First-principles data

[CCSD(T)//ωB97X-D3(BJ)] gas-phase electron–ZnCl(NH2) collision process yielding the Zn(NH2)⁺ fragment ion, a neutral Cl atom and 2 free electrons (remark: not checked against measurements): thermodynamic threshold energy at 0 K = 12.61 eV
[PBE0-D3(BJ)//ωB97X-D3(BJ)] gas-phase dissociative electron attachment e⁻ + Ir(allyl)2 → Ir(allyl) + allyl⁻ (remark: not checked against measurements): thermodynamic threshold energy at 0 K = 3.23 eV
[r2SCAN-D4//ωB97X-D3(BJ)] gas-phase dissociative electron attachment e⁻ + WCl5(NHMe2) → WCl5⁻ + HNMe2 (remark: not checked against measurements): thermodynamic threshold energy at 0 K = -1.83 eV
[ωB97M-V//ωB97X-D3(BJ)] electron-induced heterolytic cleavage GaBr2I → GaBrI⁺ + Br⁻ in the gas phase (remark: not checked against measurements): thermodynamic threshold energy at 0 K = 7.73 eV
[PBE0-D3(BJ)//ωB97X-D3(BJ)] gas-phase ion-pair formation e⁻ + Mo(NtBu)2(NMe2)2 → Mo(NtBu)(NMe2)2⁻ + NtBu⁺ (rearranged) + e⁻ (remark: not checked against measurements; the double hybrid and the other functionals disagree): thermodynamic threshold energy at 0 K = 10.20 eV
[CCSD(T)//ωB97X-D3(BJ)] gas-phase DEA reaction NiOBr + e⁻ → NiO + Br⁻ (remark: not checked against measurements): thermodynamic threshold energy at 0 K = -0.50 eV
[r2SCAN-D4//ωB97X-D3(BJ)] the gas-phase ion-pair formation e⁻ + SiFClI2 → SiClI2⁺ + F⁻ + e⁻ (remark: not checked against measurements): thermodynamic threshold energy at 0 K = 10.33 eV
[PBE0-D3(BJ)//ωB97X-D3(BJ)] gas-phase DEA reaction AlCl3(C2H4) + e⁻ → AlCl2(C2H4) + Cl⁻ (remark: not checked against measurements): thermodynamic threshold energy at 0 K = 0.72 eV
[B2GP-PLYP-D3(BJ)//ωB97X-D3(BJ)] the gas-phase dissociative electron attachment e⁻ + BMe(OEt) → B(OEt)⁻ (as loosely held pieces) + CH3 (remark: not checked against measurements): thermodynamic threshold energy at 0 K = 1.50 eV
[B2GP-PLYP-D3(BJ)//ωB97X-D3(BJ)] gas-phase electron–SnF3Br collision process yielding the SnF2Br⁺ fragment ion, a neutral F atom and 2 free electrons (remark: not checked against measurements): thermodynamic threshold energy at 0 K = 13.80 eV
[B2GP-PLYP-D3(BJ)//ωB97X-D3(BJ)] dissociative attachment process e + GeHF → F + GeH⁻ in the gas phase (remark: not checked against measurements): thermodynamic threshold energy at 0 K = 4.19 eV
[r2SCAN-D4//ωB97X-D3(BJ)] gas-phase electron–BOI collision process yielding the BO⁺ fragment ion, a neutral I atom and 2 free electrons (remark: not checked against measurements): thermodynamic threshold energy at 0 K = 16.82 eV
[PBE0-D3(BJ)//ωB97X-D3(BJ)] gas-phase dissociative ionization e⁻ + Ga(CH2tBu)Cl2 → GaCl2⁺ + CH2tBu + 2 e⁻ (remark: not checked against measurements): thermodynamic threshold energy at 0 K = 11.22 eV
[CCSD(T)//ωB97X-D3(BJ)] gas-phase ion-pair formation e⁻ + SnMe3Br → SnMe2Br⁺ + CH3⁻ + e⁻ (remark: not checked against measurements): thermodynamic threshold energy at 0 K = 9.83 eV
[ωB97M-V//ωB97X-D3(BJ)] gas-phase dissociative ionization e⁻ + Mo(PMe3)2 → Mo(PMe3)⁺ + PMe3 + 2 e⁻ (remark: not checked against measurements): thermodynamic threshold energy at 0 K = 5.95 eV
[CCSD(T)//ωB97X-D3(BJ)] the gas-phase dissociative electron attachment e⁻ + MnBr2 → MnBr + Br⁻ (remark: not checked against measurements): thermodynamic threshold energy at 0 K = 0.64 eV
[B2GP-PLYP-D3(BJ)//ωB97X-D3(BJ)] the gas-phase dissociative ionization e⁻ + InCl3(CO) → InCl3⁺ + CO + 2 e⁻ (remark: not checked against measurements): thermodynamic threshold energy at 0 K = 11.37 eV
[PBE0-D3(BJ)//ωB97X-D3(BJ)] the gas-phase dissociative electron attachment e⁻ + TiCpH → TiH⁻ + Cp (remark: not checked against measurements): thermodynamic threshold energy at 0 K = 3.70 eV
[B2GP-PLYP-D3(BJ)//ωB97X-D3(BJ)] dissociative attachment process e + HCOF → F + HCO⁻ in the gas phase (remark: not checked against measurements): thermodynamic threshold energy at 0 K = 4.85 eV
[B2GP-PLYP-D3(BJ)//ωB97X-D3(BJ)] gas-phase dissociative ionization e⁻ + Sb(vinyl) → Sb + C2H3⁺ + 2 e⁻ (remark: not checked against measurements): thermodynamic threshold energy at 0 K = 11.05 eV
[r2SCAN-D4//ωB97X-D3(BJ)] gas-phase dissociative electron attachment e⁻ + AlMe(OAc) → Al(OAc) + CH3⁻ (remark: not checked against measurements): thermodynamic threshold energy at 0 K = 2.15 eV
[PBE0-D3(BJ)//ωB97X-D3(BJ)] gas-phase dissociative electron attachment e⁻ + Zr(iPr)Cl3 → ZrCl3 + iPr⁻ (remark: not checked against measurements): thermodynamic threshold energy at 0 K = 3.00 eV
[PBE0-D3(BJ)//ωB97X-D3(BJ)] gas-phase dissociative ionization e⁻ + SiMe3(NHMe) → SiMe2(NHMe)⁺ + CH3 + 2 e⁻ (remark: not checked against measurements): thermodynamic threshold energy at 0 K = 9.29 eV
[r2SCAN-D4//ωB97X-D3(BJ)] gas-phase dissociative electron attachment e⁻ + guan → (CH3)2NC(N)NCH(CH3)2⁻ + iPr, parent molecule: the neutral radical of the N,N'-diisopropyl-2-dimethylamidoguanidinato ligand (remark: not checked against measurements): thermodynamic threshold energy at 0 K = 0.93 eV